Computed values

PBE run on tetragonal Ba2CoNiO5 (P4/mmm) finished: density = 6.381 g/cm³, mean distance to the nearest neighbour = 2.092 Å, lattice constant a = 5.632 Å, lattice constant c = 3.875 Å, mean distance from Ba to its 10 nearest neighbours = 2.788 Å
MACE-MPA-0 (machine-learned potential) run on HfTiBN (R3m), Na substituting for Hf, 1 in 7 finished: substitution energy = 4.73 eV
PBE run on orthorhombic Pd4Co2Si3 (Amm2), (010) surface, 10.3 Å film finished: calculated band gap = 0.00 eV
LDA run on TaMo, (010) surface slab, about 9 Å thick ({110} on the underlying cubic axes), with Nb for the outermost Ta finished: work function = 4.31 eV